Simulation summary

Ni4AuAl3 in P4/mmm
functional: BLYP
N(E) within ~0.4 eV of E_F: 0.468 states/eV per atom

CsCl-type RhIn in Pm-3m, cubic, Pb_In center, 1 out of 16
functional: r2SCAN+SOC
N(E) within ~0.4 eV of E_F: 0.523 states/eV per atom

Hf5NbAl2C4 in P3m1, neutral Al vacancy (next to 6 Al, 3 Hf and 3 Nb), 36-atom cell
functional: PBEsol
N(E) within ~0.4 eV of E_F: 0.359 states/eV per atom

Cu2GeS3 in Imm2, orthorhombic, Ag_Ge center, 1 out of 5
functional: HSE06
N(E) within ~0.4 eV of E_F: 0.246 states/eV per atom

Ti2GaC MAX phase in P63/mmc, hexagonal, Ru_Ti center, 1 out of 16
functional: r2SCAN
N(E) within ~0.4 eV of E_F: 0.420 states/eV per atom

Sr2Pd3Au3Ga2 in C2/m, monoclinic
functional: LDA
N(E) within ~0.4 eV of E_F: 0.402 states/eV per atom

Si6C5Ge in P-4m2, tetragonal
functional: r2SCAN
remark: doubtful: the cell's symmetry or starting geometry may have kept it from a lower structure
N(E) within ~0.4 eV of E_F: 0.111 states/eV per atom

Zr5Cu3 in P4/mmm, tetragonal, V_Zr⁰ center (site 3 of 3), 32-atom supercell
functional: r2SCAN
N(E) within ~0.4 eV of E_F: 0.956 states/eV per atom

Fe3Ge in Pm-3m, cubic, Be_Fe center, 1 out of 24
functional: PBEsol
N(E) within ~0.4 eV of E_F: 0.941 states/eV per atom
spin polarization ratio near the Fermi energy: -52.10 %
max. atomic spin moment m_s: 2.197 μ_B

β-W, La_W center (12-fold site), dopant: La, 3.12%
functional: PBEsol
N(E) within ~0.4 eV of E_F: 0.559 states/eV per atom

InSn2Sb3 in I4/mmm, tetragonal
functional: r2SCAN
remark: doubtful
N(E) within ~0.4 eV of E_F: 0.450 states/eV per atom

Co2RhAg2Al5 in Amm2, orthorhombic
functional: r2SCAN
N(E) within ~0.4 eV of E_F: 0.324 states/eV per atom

Y2TaNbSi2 in P-4m2, tetragonal, Y_i⁰ center, 24-atom supercell
functional: PBEsol
N(E) within ~0.4 eV of E_F: 0.622 states/eV per atom

CoCN2 in P63/mmc, hexagonal
functional: BEEF-vdW
N(E) within ~0.4 eV of E_F: 0.386 states/eV per atom

Mo2CoNi in P4/mmm, tetragonal, V_Co⁰ center, 32-atom supercell
functional: r2SCAN
N(E) within ~0.4 eV of E_F: 0.765 states/eV per atom
spin polarization ratio near the Fermi energy: 11.82 %
total magnetic moment per cell: 5.479 μ_B
max. atomic spin moment m_s: 1.454 μ_B

Zr2CrTi2Mn in Cmcm, orthorhombic
functional: r2SCAN
N(E) within ~0.4 eV of E_F: 1.022 states/eV per atom

Hf3TaAl2C2 in P3m1, neutral C interstitial, 32-atom cell
functional: TASK
N(E) within ~0.4 eV of E_F: 0.287 states/eV per atom

Ca3NTe in R-3m, rhombohedral
functional: rMS-RPBEl
N(E) within ~0.4 eV of E_F: 0.366 states/eV per atom

Cu3SbS4 in Pmn21, Ta substituting for Sb, 1 in 4
functional: optB88-vdW
N(E) within ~0.4 eV of E_F: 0.244 states/eV per atom

Au10Zn2Bi in P-1, triclinic
functional: v2-sregTM
N(E) within ~0.4 eV of E_F: 0.338 states/eV per atom

FeRh2S4 in I41/amd, tetragonal, V_Rh⁰ center, 28-atom supercell
functional: HSE06
N(E) within ~0.4 eV of E_F: 0.349 states/eV per atom

PtPd9Ag2 in P4/mmm, tetragonal
functional: PBEsol
N(E) within ~0.4 eV of E_F: 1.335 states/eV per atom

Ca6Ti11SbO24 in Cm, monoclinic
functional: HSE06
N(E) within ~0.4 eV of E_F: 0.243 states/eV per atom

theta-MnN in I4/mmm, Co substituting for Mn, 1 in 16
functional: r2SCAN
N(E) within ~0.4 eV of E_F: 0.298 states/eV per atom
spin polarization ratio near the Fermi energy: -0.72 %
total magnetic moment per cell: 2.416 μ_B
max. atomic spin moment m_s: 3.429 μ_B

HfTiPd2Ge4 in P4mm, tetragonal
functional: LDA
N(E) within ~0.4 eV of E_F: 0.578 states/eV per atom

Pd7AuIn4 in Cm, monoclinic, middle dopant pair
functional: r2SCAN
N(E) within ~0.4 eV of E_F: 0.323 states/eV per atom

VSnS4 in P21/c, monoclinic
functional: HSE06
N(E) within ~0.4 eV of E_F: 0.223 states/eV per atom
spin polarization ratio near the Fermi energy: 21.03 %
max. atomic spin moment m_s: 1.752 μ_B

BaZnAl3 in I4mm, neutral Al interstitial, 45-atom cell
functional: HSE06
N(E) within ~0.4 eV of E_F: 0.257 states/eV per atom

RuNi2Pt2Pd in I-4m2, tetragonal
functional: optB88-vdW
N(E) within ~0.4 eV of E_F: 1.478 states/eV per atom
spin polarization ratio near the Fermi energy: -4.23 %
max. atomic spin moment m_s: 0.222 μ_B

full-Heusler MnCo2Sn, Rh_Co center, 1 out of 16
functional: r2SCAN
N(E) within ~0.4 eV of E_F: 0.535 states/eV per atom
total magnetic moment per cell: 41.75 μ_B
max. atomic spin moment m_s: 3.509 μ_B

HfZrNb2Si2 in I4mm, tetragonal, Ge_Si center (next to 4 Hf, 4 Nb and 1 Zr), 1 out of 10
functional: HSE06
N(E) within ~0.4 eV of E_F: 0.396 states/eV per atom

Au2Ag in Fddd
functional: PBEsol
N(E) within ~0.4 eV of E_F: 0.304 states/eV per atom